Simulation summary

crystal  theory  result
monoclinic CaGa$_{4}$O$_{7}$ (100)/rock-salt NiO (100)  r2SCAN+rVV10 with HSE06 band edges  VBO (CaGa$_{4}$O$_{7}$ relative to NiO) -0.746 eV; CBO (CaGa$_{4}$O$_{7}$ relative to NiO) -0.889 eV
P-3m1 AgScSe2(0001) on P-3m1 SrMg2As2(0001), fit 2  r2SCAN+rVV10 with HSE06 band edges  VBO (AgScSe$_{2}$ relative to SrMg$_{2}$As$_{2}$) 0.0318 eV; CBO (AgScSe$_{2}$ relative to SrMg$_{2}$As$_{2}$) -0.476 eV